Simulation summary

r2SCAN + T-matrix and Boltzmann transport run on zinc-blende AlSb, Zr_Al, defect charge +1, conc. 1E20 cm-3, temp. 300 K, relaxation-time approx., w/o free-carrier scattering (remark: this method missed its lab check on dopants that give free carriers; the defect's scattering is probably a little low) finished: frequency at which the cumulative κL reaches 50% of its total = 1.3 THz, phonon mean free path ℓ at which the normalised accumulated κ is 50% = 180 nm
r2SCAN + T-matrix and Boltzmann transport run on sphalerite ZnTe, P_Te, defect charge -1, conc. 1E20 cm-3, temp. 300 K, relaxation-time approx., w/o free-carrier scattering (remark: this method missed its lab check on dopants that give free carriers; the defect's scattering is probably a little low) finished: frequency at which the cumulative κL reaches 50% of its total = 0.93 THz, phonon mean free path ℓ at which the normalised accumulated κ is 50% = 420 nm
r2SCAN + T-matrix and Boltzmann transport run on alpha-Ga2O3 (R-3c), La_Ga, neutral, La relaxed off-center, defect concentration 1 × 10²⁰ cm⁻³, 300 K, RTA (remark: this method missed its lab check; the change in the bonds probably reaches beyond the atoms calculated) finished: frequency at which the cumulative κL reaches 50% of its total = 2.3 THz, phonon mean free path ℓ at which the normalised accumulated κ is 50% = 61 nm
r2SCAN + T-matrix and Boltzmann transport run on diamond-cubic Ge (Fd-3m), Te on Ge's site, neutral, 1e20 defects/cm³, 300 K, relaxation-time approximation (remark: this method missed its lab check; sensitive to a small gap between the defect's levels) finished: frequency at which the cumulative κL reaches 50% of its total = 1.1 THz, phonon mean free path ℓ at which the normalised accumulated κ is 50% = 630 nm
PBEsol (partly with r2SCAN force constants) + T-matrix and Boltzmann transport run on Si-I, Al_i, q = +2, S = 1/2, n_def = 1 × 10²⁰ cm⁻³, T = 300 K, RTA solution, no scattering by free electrons or holes (remark: the same calculation in r2SCAN missed its lab check on dopants that give free carriers; leaves out scattering by the defect's spin or reorientation) finished: frequency at which the cumulative κL reaches 50% of its total = 1.7 THz, phonon mean free path ℓ at which the normalised accumulated κ is 50% = 1300 nm
PBEsol (partly with r2SCAN force constants) + T-matrix and Boltzmann transport run on wurtzite ZnO (P63mc), Pt_Zn, BTE-RTA, T = 300 K, n_def = 1×10²⁰ cm⁻³, defect charge -1, spin moment 1 μB, off-site Pt, scattering by free carriers excluded (remark: the same calculation in r2SCAN missed its lab check on dopants that give free carriers; the defect's scattering is probably a little low; leaves out scattering by the defect's spin or reorientation) finished: frequency at which the cumulative κL reaches 50% of its total = 2.7 THz, phonon mean free path ℓ at which the normalised accumulated κ is 50% = 23 nm
PBEsol (partly with r2SCAN force constants) + T-matrix and Boltzmann transport run on periclase (MgO), Zr_Mg, q = +1, S = 1/2, n_def = 1 × 10²⁰ cm⁻³, T = 300 K, RTA solution, no scattering by free electrons or holes (remark: the same calculation in r2SCAN missed its lab check on dopants that give free carriers; the defect's scattering is probably a little low; leaves out scattering by the defect's spin or reorientation; sensitive to a small gap between the defect's levels) finished: frequency at which the cumulative κL reaches 50% of its total = 6.1 THz, phonon mean free path ℓ at which the normalised accumulated κ is 50% = 22 nm
HSE06 (partly with r2SCAN force constants) + T-matrix and Boltzmann transport run on bixbyite In2O3 (Ia-3), Se on O's site, charge +4, Se relaxed off the site, like an interstitial beside a vacancy, no free-carrier scattering, 1e20 defects/cm³, 300 K, relaxation-time approximation (remark: the same calculation in r2SCAN missed its lab check on dopants that give free carriers; the defect's scattering is probably a little low) finished: frequency at which the cumulative κL reaches 50% of its total = 1.2 THz, phonon mean free path ℓ at which the normalised accumulated κ is 50% = 120 nm
PBEsol (partly with r2SCAN force constants) + T-matrix and Boltzmann transport run on zinc-blende InP, Na_i, defect charge +1, conc. 1E20 cm-3, temp. 300 K, relaxation-time approx., w/o free-carrier scattering (remark: the same calculation in r2SCAN missed its lab check on dopants that give free carriers; the defect's scattering is probably a little low) finished: frequency at which the cumulative κL reaches 50% of its total = 1.2 THz, phonon mean free path ℓ at which the normalised accumulated κ is 50% = 620 nm
PBEsol (partly with r2SCAN force constants) + T-matrix and Boltzmann transport run on ZnInGaO4 (R3m), Al_i, single-mode RTA at T = 300 K, ordered approximant, net defect charge +3 e, 1×10²⁶ defects/m³, e-ph scattering omitted (remark: the same calculation in r2SCAN missed its lab check on dopants that give free carriers; the defect's scattering is probably a little low; the real, disordered material conducts heat much less well) finished: frequency at which the cumulative κL reaches 50% of its total = 1.1 THz, phonon mean free path ℓ at which the normalised accumulated κ is 50% = 310 nm
PBEsol (partly with r2SCAN force constants) + T-matrix and Boltzmann transport run on alpha-Al2O3, vanadium substitutional on Al, defect conc. 1E20/cm³, zero charge, 2 unpaired e⁻, temp. 300 K, relaxation-time approx. (remark: the same calculation in r2SCAN missed its lab check; leaves out scattering by the defect's spin or reorientation; sensitive to a small gap between the defect's levels) finished: frequency at which the cumulative κL reaches 50% of its total = 4.5 THz, phonon mean free path ℓ at which the normalised accumulated κ is 50% = 50 nm
r2SCAN + T-matrix and Boltzmann transport run on 3C-SiC (F-43m), Mg_C, within the RTA at T = 300 K, neutral vacancy-interstitial-type complex with magnesium off-center, concentration 1x10^20 cm^-3 (remark: this method missed its lab check; may not be converged in the phonon mesh) finished: frequency at which the cumulative κL reaches 50% of its total = 1.9 THz, phonon mean free path ℓ at which the normalised accumulated κ is 50% = 4100 nm